Task: estimate the PET-OMat-S (machine-learned potential) result for Nb5Ge (Cmmm) (remark: without LO-TO splitting).
Answer: highest zone-center phonon 240 cm-1

Task: estimate the r²SCAN+SOC result for Ni4Fe (Immm, #71) (under biaxial strain of +3% in the (100) plane).
Answer: magnetic moment 1.16 μB/atom
In the lab, unstrained Ni4Fe (fcc, Fm-3m) shows a saturation moment per atom of 1 μB (0 K).

Q: What does r2SCAN meta-GGA give for Ag3Pt (Pm-3m, #221) (external pressure of 8 GPa)?
A: The volume is 15.8 Å³/atom.

Task: estimate the vdW-DF3-opt1 result for GeCd2Zn3O6 (R3, #146).
Answer: volume 13.4 Å³/atom

Q: What does r2SCAN meta-GGA give for CuNiSb2 (P-3m1, #164) (under biaxial strain of +1% in the (11-20) plane) (remark: without LO-TO splitting)?
A: The highest zone-center phonon is 216 cm-1.

Q: What does GGA-PBEsol give for SnAgSb (F-43m, #216)?
A: The formation energy is 0.03 eV/atom.

Q: What does SOGGA give for Cu2Nb (Immm, #71)?
A: The lowest optical phonon at the zone centre (negative if imaginary) is 127.7 cm⁻¹.

Q: What does rMS-RPBEl give for Zr4TiAg (P4/mmm) (remark: doubtful: it includes the strain energy of another functional's geometry)?
A: The formation energy is -0.03 eV/atom.